Calculated properties

Calculations on substitutional rhenium on the hafnium site ($\mathrm{Re_{Hf}}$) in HfO$_4$Zr (P2$_1$, No. 4) (atomically ordered alloy, each species in equilibrium with its pure elemental phase) with HSE (remark: a hybrid suits this metal reservoir poorly; not checked against measurements) yield a defect formation energy at the valence band maximum (q = -1) of 12.11 eV and a defect formation energy at the valence band maximum (q = -3) of 21.67 eV.
With HSE, we obtain for phosphorus in an interstitial position ($\mathrm{P_{i}}$) in rhombohedral AlLaO$_3$ (Δμ$_i$ = 0 for all elements, relative to the elemental phases) (remark: a lower state may be missing; an unsure finite-size correction; not checked against measurements) a defect formation energy at the valence band maximum (q = +5) of -6.05 eV.
With r2SCAN with HSE06 band edges, we obtain for substitutional vanadium on the indium site in Al$_3$As$_4$In (P-43m, No. 215) (ordered alloy, under the most favorable growth conditions for the defect, Δμ_V = -1.33 eV and Δμ_In = -0.78 eV relative to the elemental phases) (remark: the defect may not keep this charge in a larger cell; not checked against measurements) a defect formation energy at the valence band maximum (q = +2) of 1.55 eV.
Calculations on substitutional chromium on the zirconium site ($\mathrm{Cr_{Zr}}$) in antiferroelectric O$_3$PbZr (optimal growth conditions for doping, Cr at -3.9 eV and Zr at -8.27 eV on a chemical-potential scale where the pure elements are 0) with r2SCAN with HSE06 band edges (remark: not checked against measurements) yield a defect formation energy at the valence band maximum (q = -4) of 13.34 eV and a formation energy for E$_F$ in the middle of the band gap of 0.20 eV.